compound  symmetry  system  functional  result  experiment
Al7C  P21/c  -  r2SCAN  density 2.78 g/cm³; energy above competing phases 73 meV/atom; cohesive energy 4.09 eV/atom; states at Fermi level 0.24 per eV per atom  -
AgSi3As5  P21/m  -  r2SCAN+rVV10  density 4.81 g/cm³; energy above competing phases 87 meV/atom; cohesive energy 3.67 eV/atom; states at Fermi level 0.16 per eV per atom  -
Tm5ZrMnCo9Si2  R3m  -  r2SCAN  density 9.64 g/cm³; energy above competing phases 51 meV/atom; states at Fermi level 0.59 per eV per atom  -
SrGdMnGeO6  P21  -  r2SCAN+U  density 6.81 g/cm³; energy above competing phases 53 meV/atom  -
Y2SbO5  I4mm  -  r2SCAN+rVV10  density 5.42 g/cm³; energy above competing phases 308 meV/atom; cohesive energy 6.05 eV/atom; states at Fermi level 0.07 per eV per atom  -
Ge5C2F2  P-3m1  -  r2SCAN+rVV10  density 5.21 g/cm³; energy above competing phases 482 meV/atom; cohesive energy 4.43 eV/atom; states at Fermi level 0.15 per eV per atom  -
Cu5AuSn2  Pmm2  -  r2SCAN  density 10.44 g/cm³; energy above competing phases 61 meV/atom; cohesive energy 3.66 eV/atom; states at Fermi level 0.24 per eV per atom  -
MnCuP  R-3m  -  r2SCAN  density 5.66 g/cm³; energy above competing phases 28 meV/atom  -
Mn2Nb8O7  I4/mmm  -  r2SCAN  density 7.62 g/cm³; cohesive energy 6.37 eV/atom; states at Fermi level 0.384 per eV per atom  -
BiVO4  Cmc21  -  r2SCAN  density 7.10 g/cm³; energy above competing phases 102 meV/atom; cohesive energy 5.07 eV/atom  BiVO4 (pucherite, Pbcn): density = 6.69 g/cm³
Ti3B2  Cmmm  -  r2SCAN  density 4.37 g/cm³; energy above competing phases 112 meV/atom; cohesive energy 5.89 eV/atom; states at Fermi level 0.42 per eV per atom  -
FeCrTe5  P21/c  -  r2SCAN+rVV10  density 6.74 g/cm³; energy above competing phases 39 meV/atom; states at Fermi level 0.12 per eV per atom  -
Na3Os3Mo5O24  R3  -  r2SCAN+U  density 5.79 g/cm³; energy above competing phases 43 meV/atom; states at Fermi level 0.17 per eV per atom  -
ZnNiRuO4  Imma  -  r2SCAN+U  density 6.35 g/cm³; energy above competing phases 20 meV/atom  -
Sn2SiO6  P6322  -  r2SCAN+rVV10  density 6.29 g/cm³; energy above competing phases 252 meV/atom; cohesive energy 5.27 eV/atom  -
NbSe4  P4/mcc  -  r2SCAN  density 5.95 g/cm³; energy above competing phases 49 meV/atom; cohesive energy 3.91 eV/atom; states at Fermi level 0.23 per eV per atom  -
Cd2Zn5Fe2S10  P21  -  r2SCAN+rVV10  density 4.12 g/cm³; energy above competing phases 48 meV/atom; cohesive energy 3.50 eV/atom  -
CrTcO4  I41md  -  r2SCAN  density 5.76 g/cm³; energy above competing phases -7 meV/atom; cohesive energy 5.47 eV/atom  -
PbTiO4  Pca21  -  r2SCAN+rVV10  density 7.57 g/cm³; energy above competing phases 9 meV/atom; cohesive energy 5.43 eV/atom  -
Ba3V4Ag3  Cmcm  -  r2SCAN  density 5.69 g/cm³; energy above competing phases 224 meV/atom; cohesive energy 3.28 eV/atom; states at Fermi level 0.70 per eV per atom  -
Sn5Nb2O6  P-1  without spin polarization  r2SCAN+rVV10  density 5.86 g/cm³; cohesive energy 5.39 eV/atom; states at Fermi level 0.064 per eV per atom  -
ScCo2Tl  Pmma  -  PBEsol  density 9.39 g/cm³; states at Fermi level 1.25 per eV per atom  -
Ag2Cu2O2(SeO3)  P21/m  -  r2SCAN+rVV10  density 5.84 g/cm³; energy above competing phases 104 meV/atom; cohesive energy 3.73 eV/atom  -
HgCdTe2  R3m  -  r2SCAN+rVV10  density 6.80 g/cm³; energy above competing phases 4 meV/atom; cohesive energy 2.10 eV/atom  -
PbSnSe3  P21/m  -  r2SCAN+rVV10  density 6.37 g/cm³; energy above competing phases 60 meV/atom; cohesive energy 3.41 eV/atom  -
CBi  P-3m1  without spin polarization  r2SCAN+rVV10  density 7.83 g/cm³; cohesive energy 5.08 eV/atom; states at Fermi level 0.074 per eV per atom  -
Sc3Si  Cmcm  -  r2SCAN  density 3.09 g/cm³; cohesive energy 4.68 eV/atom; states at Fermi level 0.592 per eV per atom  -
Zr3Cu5  C2  no spin  r2SCAN  density 7.71 g/cm³; cohesive energy 4.65 eV/atom; states at Fermi level 0.734 per eV per atom  -
NbMo2O6  Pc  -  r2SCAN+U  density 5.93 g/cm³; energy above competing phases 9 meV/atom  -
Lu3InO  Pm-3m  -  r2SCAN  density 10.92 g/cm³; energy above competing phases 92 meV/atom; cohesive energy 5.09 eV/atom; states at Fermi level 0.64 per eV per atom  -
RePdP2  P2/m  -  r2SCAN+rVV10  density 9.78 g/cm³; energy above competing phases 91 meV/atom; cohesive energy 5.26 eV/atom; states at Fermi level 0.31 per eV per atom  -
GeMoO4  P-1  -  r2SCAN  density 6.41 g/cm³; cohesive energy 5.40 eV/atom  -